First-principles data

Compound, Symmetry, Case, Theory, Result
beta-Ta2N, -, "W atom occupying a Ta lattice site, 1 out of 18", GGA-PBEsol, energy of substitution 1.3 eV
Y4FeZn3, No. 123, -, r2SCAN+rVV10, largest on-site spin moment 2.799 μ_B